Calculated properties

Within GGA-PBEsol, Ti2PbSrO6 (I4mm) (ε_[001] = -0.75%, uniaxial) is found to have an a-axis lattice constant of 5.513 Å, a cell length c of 7.925 Å, a density ρ of 6.709 g cm⁻³, a mean distance to the closest neighbouring atom of 2.037 Å, a shortest Ti–neighbor distance in the first coordination shell of 1.827 Å and an average strain perpendicular to the loading direction of 0.166 %.

HfMgO3 (P4mm) (constrained to the MgTiO3 lattice) was studied in GGA-PBE, where its effective mass of electrons equals 0.40 m_0.

Within r2SCAN+D3(BJ), Ga3PAs2 (P6_3mc) is found to have a computed bandgap energy of 1.21 eV.

CdB2HfO6 (R-3) was studied in optB88-vdW, where its direction-averaged hole mass m_h (harmonic mean) equals 1.186 m_0.